First-principles data

According to PBE+SOC, trigonal AlGa2As3 [P3m1] (remark: doubtful: it includes the strain energy of another functional's geometry) has an energy of formation of -0.39 eV/atom.
At the GGA-PBEsol level, orthorhombic NiWSi [Amm2] shows a volume of 12.2 Å³/atom.
At the GGA-PBEsol level, tetragonal AlCoRuTa [P4mm] ((001)-plane biaxial strain: +1.5%) shows a density of states within about 0.2 eV of the Fermi level of 0.519 states/eV per atom, a mean Fermi velocity of 3.291 10⁵ m/s, an energy relative to the unstrained cell of 7.964 meV/atom and a mean in-plane stress, positive in tension of 6.158 GPa.
At the r²SCAN level, trigonal Ga2InSc3N6 [P3m1] shows an energy of formation of -1.13 eV/atom.
At the GGA-PBE level, Ca4HfO6 [R-3c] (remark: doubtful) shows a mean electron mass of 1.39 m_e.
According to rev-vdW-DF2, trigonal TiSSe [P3m1] (in the HfSSe lattice) has an elastic constant C33 of 13.21 GPa, an elastic constant C44 of 8.10 GPa and a Poisson's ratio (Hill average) of 0.108.
At the MS2 level, trigonal Cd2OTe [P3m1] (pressurized to 4 GPa) shows a density of states within about 0.2 eV of the Fermi level of 0.243 states/eV per atom.
At the HSE06@PBE level, rhombohedral Al5InN6 [R32] shows a calculated smallest direct gap of 3.292 eV.